Calculated properties

Within DD-PBE0 on HSE06 geometries, the magnesium–yttrium complex (Mg_Al–Y_Al) in AlN (charge +1, spin 1, about C1 symmetry, nucleus: Al with 4 N at 1.86 to 1.94 Å, 4.69 Å from the atom with the most spin) (remark: the isotropic part lacks core polarization) is found to have an isotropic ²⁷Al HFCC of -12.9 MHz and a b(²⁷Al) = (A∥ − A_iso)/2 of 0.93 MHz.

Within DD-PBE0 on HSE06 geometries, the boron–vacancy complex (B_Ga–v_As) in GaAs (charge 0, spin 1/2, about Cs symmetry, nucleus: As with 4 Ga at 2.45 to 2.46 Å, 5.87 Å from the atom with the most spin) (remark: this charge is never the stable one; the isotropic part lacks core polarization) is found to have an A_iso(⁷⁵As) of 79.5 MHz and a ⁷⁵As anisotropic hyperfine constant b (A∥ = a + 2b) of 6.37 MHz.